Simulation summary

## V-Cr-Fe compound V2CrFe (P4/mmm, #123)
r2SCAN results
magnetization: 0.12 T
electron spin polarisation at ε_F: 3 %

## nickel cobalt selenide (NiCoSe4) (P2_1/c, #14)
r2SCAN results
magnetic moment: 0.17 μB/atom

## silver magnesium fluoride (Ag2MgF4) (Cmmm, #65)
r2SCAN results
remark: elastically unstable
density ρ: 5.75 g/cm3

## C4H8CuN2O4 (P21/c)
r2SCAN+rVV10 results
electron effective mass m_n* (density of states): 9.0 m_e
conduction-band effective DOS at 300 K: 6.8e+20 cm^-3
energy separation to the next conduction band of the same spin: 0.00 eV
energy of the opposite-spin conduction band minimum above the CBM: 0.04 eV
effective mass of holes: 13 m_e
m*_DOS,h: 5.3 m_e

## BaNi2Rh (R3m)
r2SCAN results
mean atomic spin moment of rhodium including its induced spin density: 0.40 μB

## scandium zirconium indium nitride (Sc2Zr4In3N3) (C2/c, #15)
r2SCAN results
average volume of scandium atoms by Bader partitioning: 10.8 Å3
average volume of zirconium atoms by Bader partitioning: 15.1 Å3
average volume of indium atoms by Bader partitioning: 29.0 Å3
average volume of nitrogen atoms by Bader partitioning: 13.3 Å3

## barium gallium germanide (Ba3Ga4Ge4) (C2/m, #12)
r2SCAN results
unscreened free-electron (Drude) plasma energy: 2.91 eV
lowest unscreened intraband plasma energy over electric-field directions: 2.17 eV
lowest plasmon energy ħω_pl: 11.82 eV
solar absorptance α_s (opaque): 50 %
luminous transmittance of a 10 nm thick film: 25 %
width of the photon-energy range with hyperbolic dispersion: 0.00 eV

## La-Ni-Ir-Ga compound La2Ni3IrGa4 (P-4m2, #115)
r2SCAN results
width of the photon-energy range with hyperbolic dispersion: 0.00 eV
average interband dielectric loss factor ε″ over the 800–2500 nm band: 43